Q: What does PBEsol give for a neutral V_Ti center in TiTaSi4 (titanium tantalum silicide) (space group F222, no. 22) (relative to the pure elements, supercell of 36 atoms)?
A: The energy of formation is 4.02 eV.

Q: What does PBEsol give for a neutral V_O center (site 3 of 4) in Sc3GaO6 (scandium gallium oxide) (space group Cmc21, no. 36) (supercell of 40 atoms)?
A: The computed max. energy gap near EF is 2.834 eV and the computed gap between the highest occupied and lowest unoccupied levels is 0.807 eV.

Q: What does r2SCAN give for an Au_Pt center in intermetallic Zr4PtCu (space group P4/mmm, no. 123) (1-in-4 replacement)?
A: The substitutional energy is 1.05 eV.

Q: What does N12 give for the (110) intermetallic V2CrCo surface (space group P4/mmm, no. 123) (thickness t = 8.1 Å)?
A: The vacuum work function is 4.31 eV.

Task: estimate the PBEsol result for a (110) slab of CrTi2Te4 (chromium titanium telluride) (roughly 7 angstroms thick, using the ordered phase's crystallographic axes, outermost tellurium atoms replaced by sulfur).
Answer: vacuum work function 4.58 eV

Q: What does HSE06 give for a Si_Pt center (site 3 of 3) in intermetallic Pt3Al (space group P4/mbm, no. 127) (1-in-24 replacement)?
A: The substitutional energy is -1.08 eV.

Task: estimate the HSE06 result for a Cd_Au center in intermetallic LaAu2ZnAl2 (space group C2/m, no. 12) (1-in-8 replacement).
Answer: electronic density of states near the Fermi level (within about 0.4 eV) 0.370 states/eV per atom

Q: What does PBEsol give for a Zr_Nb center in intermetallic TaNb2W4Mo (space group Pmmm, no. 47) (1-in-8 replacement)?
A: The electronic density of states near the Fermi level (within about 0.4 eV) is 0.557 states/eV per atom.

Q: What does PBEsol give for Sc2Pt10SiGe (space group I4/mmm, no. 139)?
A: The longitudinal wave speed cL in a polycrystal is 4.634 km s⁻¹, the transverse wave speed cT in a polycrystalline solid is 2.406 km s⁻¹ and the elastic Debye temperature θD is 320.7 K.

Task: estimate the HSE06 result for intermetallic Sc4ZrRh5 (space group P4/mmm, no. 123).
Answer: computed energy gap 0.00 eV

Q: What does PET-OMat-S (machine-learned potential) give for CsRbK2Sr4Bi4 (space group I4mm)?
A: The bulk modulus B0 is 14 GPa.

Task: estimate the r2SCAN result for the (110) intermetallic Ti4TaAl5 surface (space group P4/mmm, no. 123) (thickness t = 7.9 Å).
Answer: vacuum work function 4.11 eV

Q: What does r2SCAN give for LaPd4Ag2 (space group I4/mmm)?
A: The length of lattice vector a is 6.851 Å and the c is 5.440 Å.

Task: estimate the HISS result for a (001) slab of iron arsenide (thickness ≈ 9 Å, Sb substituted for the outermost As).
Answer: computed energy gap 0.00 eV

Task: estimate the PBEsol result for the (100) chromium diphosphide surface (space group C2/m, no. 12) (thickness t = 14.1 Å).
Answer: γ_surf 1.74 J/m^2

Task: estimate the MACE-MPA-0 (machine-learned potential) result for a neutral Al_Ga center (site 1 of 3) in Ga3Al4P2As5 (space group R3m, no. 160) (relative to the pure elements, supercell of 56 atoms).
Answer: energy of formation -0.30 eV

Task: estimate the PBEsol result for the (010) surface of PdSe2 (space group Pa-3) (9.0 Å film).
Answer: average nearest-neighbor distance ⟨dNN⟩ 2.457 Å, film thickness (nucleus to nucleus) 7.724 Å and shortest interatomic contact 2.399 Å

Q: What does PBEsol give for the (110) surface of Hf4IrAu (space group P4/mmm) (9.1 Å film)?
A: The electronic density of states near the Fermi level (within about 0.2 eV) is 0.813 states/eV per atom.

Q: What does MACE-MPA-0 (machine-learned potential) give for TaMo (space group Pmmm)?
A: The formation enthalpy is -0.16 eV/atom.

Task: estimate the HSE06 result for a (100) slab of intermetallic Pd7Ni5 (thickness ≈ 11 Å, Cu substituted for the outermost Ni).
Answer: computed energy gap 0.00 eV

Task: estimate the BEEF-vdW result for a neutral V_Ge center in Si4C3Ge (space group Pmc21, no. 26) (supercell of 32 atoms).
Answer: computed max. energy gap near EF 0.452 eV and computed gap between the highest occupied and lowest unoccupied levels 0.000 eV

Task: estimate the PET-MAD-S 1.6 (machine-learned potential) result for intermetallic V11Ru (space group Immm, no. 71).
Answer: cell volume per atom 13.4 A^3/atom

Q: What does r2SCAN give for intermetallic Au3Ag2In2 (space group C2/m, no. 12)?
A: The electronic density of states near the Fermi level (within about 0.2 eV) is 0.296 states/eV per atom.

Q: What does r2SCAN give for the (100) surface of LaIr2SnSb (lanthanum iridium tin antimonide) (space group P4/nmm, no. 129) (thickness t = 8.8 Å)?
A: The γ_surf is 1.04 J/m^2.